DFT results

Calculations on Ba1 Ga1 Pt1 [P213, No. 198] with AM05 yield a DOS within ~0.4 eV of EF of 0.603 states/eV per atom.
With hybrid DFT (HSE06), we obtain for Al4 N2 S1 Si1 [Fmm2, No. 42] a DOS within ~0.4 eV of EF of 0.135 states/eV per atom.
With DFT (r2SCAN), we obtain for the neutral H interstitial (H_i) in Ir6 Nb1 W1 [P-6m2, No. 187] (24-atom cell) a DOS within ~0.4 eV of EF of 0.447 states/eV per atom.
Calculations on Pd1 Pt2 [I4/mmm, No. 139] with HISS yield a DOS within ~0.4 eV of EF of 1.021 states/eV per atom.
Calculations on P substituting for S in Pd3S [Cmcm] (6.25% P) with DFT (r2SCAN) yield a DOS within ~0.4 eV of EF of 0.518 states/eV per atom.
With hybrid DFT (HSE06), we obtain for Au1 In2 [P31m, No. 157] a DOS within ~0.4 eV of EF of 0.343 states/eV per atom.
With optPBE-vdW, we obtain for Ta substituting for Ti (Ta_Ti) in Cu1 Pd1 Rh1 Ti1 [Pmmm, No. 47] (1 in 8) a DOS within ~0.4 eV of EF of 0.570 states/eV per atom.
Calculations on W substituting for Ta (W_Ta) (next to 3 Mo and 11 Ta) in Mo1 Ta6 [R-3m, No. 166] (1 in 24) with DFT (PBEsol) yield a DOS within ~0.4 eV of EF of 1.129 states/eV per atom.
With DFT (PBEsol), we obtain for In1 Pd2 Pt6 [Imm2, No. 44] a DOS within ~0.4 eV of EF of 0.997 states/eV per atom, a shear modulus (VRH average) of 72.36 GPa, an E_VRH of 197.5 GPa, a highest zone-center phonon frequency of the computed cell of 197.5 1/cm, an enthalpy of mixing ΔH_mix from the I4/mmm end members Pt8In and Pd8In of -23.53 meV/atom and a polycrystalline Poisson's ratio ν (Hill average) of 0.365.
Calculations on a neutral Cr vacancy (Vac_Cr) (next to 9 Cr and 5 V) in Cr5 V3 [P4/mmm, No. 123] (32-atom cell) with DFT-LDA yield a DOS within ~0.4 eV of EF of 0.872 states/eV per atom.
Calculations on a neutral Sn vacancy (V_Sn) (site 2 of 5) in Ge9 Sn5 [Cm, No. 8] (42-atom cell) with DFT (r2SCAN) yield a DOS within ~0.4 eV of EF of 0.209 states/eV per atom.
Calculations on a neutral Si antisite on the Pt site (Si_Pt) (next to 4 Si) in Pt7 Sc3 Si4 [P-1, No. 2] (28-atom cell) with r2SCAN+D3(BJ)-ATM yield a DOS within ~0.4 eV of EF of 0.417 states/eV per atom.